DFT results

[revPBE] orthorhombic BN (space group Fmm2), freestanding sheet, 3L: electron affinity = 1.68 eV [measured: BN (cubic, F-43m): electron affinity -0.3 eV]
[HSE06@PBE] orthorhombic HfY2O5(001) surface (space group Cmcm), 16.3 Å slab: electron affinity = 1.06 eV
[r2SCAN meta-GGA] tetragonal ZnMgO2(110) surface (space group P4/mmm), 12.6 Å slab: electron affinity = 2.49 eV
[PBE+D3(BJ)] monoclinic Sn3Mg2O8(100) surface (space group C2/m), 9.9 Å slab: electron affinity = 4.06 eV